Calculated properties

At the r2SCAN level, the 193Ir nuclear gamma resonance (NGR) spectrum of Rh$_{12}$IrPt$_3$ (space group P4/mmm) shows a δ(Ir) relative to metallic Ir of 0.73 mm/s.

According to r2SCAN, the 193Ir nuclear gamma resonance (NGR) spectrum of Sc$_4$IrAl (space group F$\bar{4}$3m) has a δ(Ir) relative to metallic Ir of 2.88 mm/s.

At the r2SCAN level, the 193Ir nuclear gamma resonance (NGR) spectrum of BaIrPdGa$_2$ (space group P4/nmm) shows a δ(Ir) relative to metallic Ir of 0.86 mm/s.

At the r2SCAN level, the 193Ir nuclear gamma resonance (NGR) spectrum of Mg$_8$IrSn$_2$ (space group Immm) shows a δ(Ir) relative to metallic Ir of 0.40 mm/s.

According to r2SCAN, the 193Ir nuclear gamma resonance (NGR) spectrum of MoIr$_2$Zn$_2$ (space group Cmmm) has a δ(Ir) relative to metallic Ir of 0.47 mm/s.

According to r2SCAN, the 193Ir nuclear gamma resonance (NGR) spectrum of ZrRuIrGa (space group F$\bar{4}$3m) has a δ(Ir) relative to metallic Ir of -0.16 mm/s and a quadrupole splitting (QS) at the Ir site of 0.00 mm/s.

At the r2SCAN level, the 193Ir nuclear gamma resonance (NGR) spectrum of IrAl$_5$ (space group I4/mcm) shows a δ(Ir) relative to metallic Ir of 0.49 mm/s.

According to r2SCAN, the 193Ir nuclear gamma resonance (NGR) spectrum of Sr$_2$IrCuIn$_4$ (space group Amm2) has a δ(Ir) relative to metallic Ir of -0.12 mm/s.